Q: What does DFT-PBEsol give for BaMgPd2Cd2 (P-3m1)?
A: The formation energy is -0.42 eV per atom.